Simulation summary

| Crystal | Symmetry | Case | Method | Remark | Result | measured |
|---|---|---|---|---|---|---|
| SrTa4O11 | P6_322 | yttrium-for-tantalum substitution (site 1 of 2), on 1 of 8 sublattice sites | HSE | doubtful: it includes the strain energy of another functional's geometry | substitution energy 4.43 eV | - |
| ordered GaAs0.25Sb0.75 | Cm | - | HSE | - | computed widest gap near the Fermi level 0.676 eV; computed gap between filled and empty levels 0.676 eV | GaAs0.25Sb0.75 (alloy, F-43m): band gap 0.68 eV (polycrystal, 300 K, optical) |
| VCdI4 | C2/m | sheet, 1 ML | HSE06+D3 | - | largest spin moment on one atom 2.680 μB | - |
| Nb2MoGa2 | P4/mbm | - | BEEF-vdW | - | density of states within about 0.2 eV of the Fermi level 0.376 states/eV per atom | - |
| MgCuS2 (11-20) surface | P3m1 | t_film = 5.7 Å | DFT-LDA | - | work function 5.67 eV | - |
| SrTl3 (111) surface | Pm-3m | t_film = 8.4 Å | r²SCAN | - | surface energy 0.45 J/m2 | - |
| MgLaCuZn | F-43m | calcium-for-magnesium substitution, on 1 of 8 sublattice sites | GGA-PBEsol | - | density of states within about 0.4 eV of the Fermi level 0.551 states/eV per atom | - |
| ordered Mg0.4Zn0.6S | C2 | - | GGA-PBEsol | - | formation energy -1.06 eV/atom | - |